DFT results

NiTa₂ (space group Fm-3m) | SevenNet-0 (machine-learned potential) | E_f: 0.20 eV atom⁻¹
SiGeS4 (space group Pbcm), 2 + 2 superlattice | LDA | E_f: -0.56 eV atom⁻¹
Ta₂NbCrP₄ (space group Pmm2), 1/1 superlattice | r²SCAN (remark: doubtful: it includes the strain energy of another functional's geometry) | E_f: -0.81 eV atom⁻¹
ZrSnS3Te (space group P2), 2 + 2 superlattice | GGA-PBEsol | E_f: -0.61 eV atom⁻¹